Simulation summary

At the G0W0@ωB97X-D3(BJ)//ωB97X-D3(BJ) level, gaseous TiCl3(NSi2H6) (name: trichloro(disilylamido)titanium) (remark: not checked against measurements) shows an EB of occupied level 1 (numbered from the HOMO, degenerate levels grouped) of 10.7 eV, an EB of occupied level 2 (numbered from the HOMO, degenerate levels grouped) of 11.5 eV, an EB of occupied level 3 (numbered from the HOMO, degenerate levels grouped) of 11.8 eV, an EB of occupied level 4 (numbered from the HOMO, degenerate levels grouped) of 12.1 eV, an EB of occupied level 5 (numbered from the HOMO, degenerate levels grouped) of 12.1 eV and an EB of occupied level 6 (numbered from the HOMO, degenerate levels grouped) of 12.6 eV. According to G0W0@ωB97X-D3(BJ)//ωB97X-D3(BJ), gaseous Ir(C2H4) (name: (ethylene)iridium) (remark: not checked against measurements) has an EB of occupied level 1 (numbered from the HOMO, degenerate levels grouped) of 7.2 eV, an EB of occupied level 2 (numbered from the HOMO, degenerate levels grouped) of 7.7 eV, an EB of occupied level 3 (numbered from the HOMO, degenerate levels grouped) of 7.9 eV, an EB of occupied level 4 (numbered from the HOMO, degenerate levels grouped) of 8.0 eV, an EB of occupied level 5 (numbered from the HOMO, degenerate levels grouped) of 8.3 eV and an EB of occupied level 6 (numbered from the HOMO, degenerate levels grouped) of 8.8 eV. At the G0W0@ωB97X-D3(BJ)//ωB97X-D3(BJ) level, gaseous SbH2(NHMe) (name: dihydrido(methylamido)antimony) shows an EB of occupied level 1 (numbered from the HOMO, degenerate levels grouped) of 9.1 eV. At the G0W0@ωB97X-D3(BJ)//ωB97X-D3(BJ) level, gaseous SnCl2I2 (name: dichlorodiiodotin) shows an EB of occupied level 1 (numbered from the HOMO, degenerate levels grouped) of 10.4 eV. At the G0W0@ωB97X-D3(BJ)//ωB97X-D3(BJ) level, gaseous Ta(NtBu)(NEt2)2 (name: (tert-butylimido)bis(diethylamido)tantalum) (remark: not checked against measurements) shows an EB of occupied level 1 (numbered from the HOMO, degenerate levels grouped) of 6.3 eV, an EB of occupied level 2 (numbered from the HOMO, degenerate levels grouped) of 8.0 eV, an EB of occupied level 3 (numbered from the HOMO, degenerate levels grouped) of 8.2 eV, an EB of occupied level 4 (numbered from the HOMO, degenerate levels grouped) of 8.6 eV, an EB of occupied level 5 (numbered from the HOMO, degenerate levels grouped) of 8.8 eV and an EB of occupied level 6 (numbered from the HOMO, degenerate levels grouped) of 10.9 eV. According to G0W0@ωB97X-D3(BJ)//ωB97X-D3(BJ), gaseous SnMe3Ph (name: trimethyl(phenyl)tin) has an EB of occupied level 1 (numbered from the HOMO, degenerate levels grouped) of 9.0 eV. According to G0W0@ωB97X-D3(BJ)//ωB97X-D3(BJ), gaseous Nb(OH)3 (name: trihydroxoniobium) (remark: not checked against measurements; a ground state's spin is unsure) has an EB of occupied level 1 (numbered from the HOMO, degenerate levels grouped) of 6.1 eV, an EB of occupied level 2 (numbered from the HOMO, degenerate levels grouped) of 12.0 eV, an EB of occupied level 3 (numbered from the HOMO, degenerate levels grouped) of 12.6 eV, an EB of occupied level 4 (numbered from the HOMO, degenerate levels grouped) of 17.2 eV, an EB of occupied level 5 (numbered from the HOMO, degenerate levels grouped) of 17.8 eV and an EB of occupied level 6 (numbered from the HOMO, degenerate levels grouped) of 30.3 eV. At the G0W0@ωB97X-D3(BJ)//ωB97X-D3(BJ) level, gaseous AlMe (name: methylaluminium) shows an EB of occupied level 1 (numbered from the HOMO, degenerate levels grouped) of 7.9 eV.